Calculated properties

ordered Ba₀.₂₅Ca₀.₇₅Al₂ [R3m, no. 160] by r²SCAN -> bulk resistivity times mean free path along the axis where the product is largest 18.1 ×10⁻¹⁶ Ω m²
ordered ScMg₀.₂₅Zn₀.₇₅ [P4/mmm, no. 123] by r²SCAN -> bulk resistivity times mean free path along the axis where the product is largest 25.4 ×10⁻¹⁶ Ω m²
BaAl₂Si₂ [Cmcm, no. 63] by r²SCAN -> bulk resistivity times mean free path along the axis where the product is largest 77.3 ×10⁻¹⁶ Ω m²
Rh5Ir4 [I4/mmm] by r²SCAN -> bulk resistivity times mean free path along the axis where the product is largest 5.07 ×10⁻¹⁶ Ω m²
Nb₂Ru₃Sn [Cmmm, no. 65] by r²SCAN -> bulk resistivity times mean free path along the axis where the product is largest 29.1 ×10⁻¹⁶ Ω m²
CaYCuZn [P4mm, no. 99] by r²SCAN -> bulk resistivity times mean free path along the axis where the product is largest 21.6 ×10⁻¹⁶ Ω m²
Pt₆Cu₅Al [Cmmm, no. 65] by r²SCAN -> bulk resistivity times mean free path along the axis where the product is largest 11.3 ×10⁻¹⁶ Ω m²
La₅Au₂O₂ [Fmmm, no. 69] by r²SCAN+rVV10 -> bulk resistivity times mean free path along the axis where the product is largest 72.1 ×10⁻¹⁶ Ω m², current spin polarisation P -19 %
La₂RhPd₃Al₄ [P4̄m2, no. 115] by r²SCAN -> bulk resistivity times mean free path along the axis where the product is largest 34.0 ×10⁻¹⁶ Ω m²
YSc₂MgPd₄ [R3̄m, no. 166] by r²SCAN -> bulk resistivity times mean free path along the axis where the product is largest 10.7 ×10⁻¹⁶ Ω m²
Ba₇SrPd₃ [Cm, no. 8] by r²SCAN+rVV10 -> bulk resistivity times mean free path along the axis where the product is largest 71.4 ×10⁻¹⁶ Ω m²
Ti₅FeZn₄ [P4/mmm, no. 123] by r²SCAN -> bulk resistivity times mean free path along the axis where the product is largest 87.5 ×10⁻¹⁶ Ω m², current spin polarisation P 29 %
CaPt5Si2 [Immm] by r²SCAN -> bulk resistivity times mean free path along the axis where the product is largest 31.4 ×10⁻¹⁶ Ω m²
MgZrAu₂Ga₂ [P6̄m2, no. 187] by r²SCAN -> bulk resistivity times mean free path along the axis where the product is largest 20.9 ×10⁻¹⁶ Ω m²
PtAgSn2 [P-3m1] by r²SCAN -> bulk resistivity times mean free path along the axis where the product is largest 17.0 ×10⁻¹⁶ Ω m²
Zr₅Pb₃Ge [P6₃/mcm, no. 193] by r²SCAN -> bulk resistivity times mean free path along the axis where the product is largest 32.6 ×10⁻¹⁶ Ω m²
Y₅Cu₃ [P1̄, no. 2] by r²SCAN -> bulk resistivity times mean free path along the axis where the product is largest 40.9 ×10⁻¹⁶ Ω m², current spin polarisation P -10 %
Ba3Mg2Ag2Au4 [P-3m1] by r²SCAN -> bulk resistivity times mean free path along the axis where the product is largest 52.6 ×10⁻¹⁶ Ω m²
Mg₆Rh₅Sn [Immm, no. 71] by r²SCAN -> bulk resistivity times mean free path along the axis where the product is largest 27.0 ×10⁻¹⁶ Ω m²
Ta₃CrAl₂C₂ [P3m1, no. 156] by r²SCAN -> bulk resistivity times mean free path along the axis where the product is largest 50.2 ×10⁻¹⁶ Ω m², current spin polarisation P -4 %
Ti2MoMn [P4/mmm] by r²SCAN -> bulk resistivity times mean free path along the axis where the product is largest 40.2 ×10⁻¹⁶ Ω m²
Y₂Ni₄Ga₃Ge [P4̄m2, no. 115] by r²SCAN -> bulk resistivity times mean free path along the axis where the product is largest 20.3 ×10⁻¹⁶ Ω m², current spin polarisation P 13 %
Ba₂AgAl [P2₁/m, no. 11] by r²SCAN -> bulk resistivity times mean free path along the axis where the product is largest 145 ×10⁻¹⁶ Ω m²
RhCu₂Zn₅ [I4/mmm, no. 139] by r²SCAN -> bulk resistivity times mean free path along the axis where the product is largest 17.0 ×10⁻¹⁶ Ω m²
La₂Pt₂Zn₃ [C2/m, no. 12] by r²SCAN -> bulk resistivity times mean free path along the axis where the product is largest 32.3 ×10⁻¹⁶ Ω m²
ScPd₄In [C2/m, no. 12] by r²SCAN -> bulk resistivity times mean free path along the axis where the product is largest 18.1 ×10⁻¹⁶ Ω m²
La3YCo [C2/m] by r²SCAN -> bulk resistivity times mean free path along the axis where the product is largest 30.7 ×10⁻¹⁶ Ω m²
NbVCrRu [P4mm] by r²SCAN -> bulk resistivity times mean free path along the axis where the product is largest 16.0 ×10⁻¹⁶ Ω m², current spin polarisation P 2 %
Zr5Ge4 [P63/mcm] by r²SCAN -> bulk resistivity times mean free path along the axis where the product is largest 31.0 ×10⁻¹⁶ Ω m²
Pd₃Te₂Se₂ [C2/m, no. 12] by r²SCAN -> bulk resistivity times mean free path along the axis where the product is largest 31.6 ×10⁻¹⁶ Ω m²
ordered Hf₂Ge₀.₅Si₀.₅ [I422, no. 97] by r²SCAN -> bulk resistivity times mean free path along the axis where the product is largest 30.9 ×10⁻¹⁶ Ω m²
SrAgAl₃ [I4mm, no. 107] by r²SCAN -> bulk resistivity times mean free path along the axis where the product is largest 16.2 ×10⁻¹⁶ Ω m²